Compound & Functional & Transition-state Ti–C bond length for the bond being broken [Å] & ν‡ (magnitude of the imaginary frequency, fixed slab) [cm-1] & Bader charge on the adsorbate in the transition state (net) [e] & Zero-point vibrational energy correction to the forward reaction barrier [eV] \\
\hline
reaction Ti(CH3)2(NH3)Cp2* → Ti(CH3)(NH3)Cp2* + CH3* on N/Ti-terminated TiN(100) & rev-vdW-DF2 & 2.51 & 365 & -0.53 & -0.06 \\